DFT results

1. Mo$_3$WTe$_8$ (Imm2), -1% uniaxial strain parallel to [100]: DFT-PBE (remark: doubtful) conduction-band effective mass 0.48 mₑ
2. tin monocarbide (SnC) (P6$_3$mc): DFT (LDA) conduction-band effective mass 0.10 mₑ
3. BiSbS3, sheet: DFT-PBEsol conduction-band effective mass 0.20 mₑ
4. B-diniobium pentoxide, uniaxial ε_[010] = +1.6%, ε$_⊥$ = 0: DFT-PBEsol conduction-band effective mass 1.18 mₑ; vs measured: Nb2O5 (α): electron mass = 4 m_e (oxygen-deficient, n-type, Seebeck effect)
5. Ga$_2$SrAs$_2$ (P2$_1$/c), (001) in-plane biaxial strain of -2%: DFT-PBEsol conduction-band effective mass 0.29 mₑ
6. GeSi$_3$ (Pmm2), under an applied pressure of 2 GPa: DFT-PBE (remark: doubtful) conduction-band effective mass 0.33 mₑ
7. Ga7P2As5 (R3m): DFT (LDA) conduction-band effective mass 0.04 mₑ
8. W$_4$S$_3$Se$_5$ (Cm), (100) in-plane biaxial strain of -0.75%: PBE+D3(BJ) (remark: doubtful) conduction-band effective mass 0.46 mₑ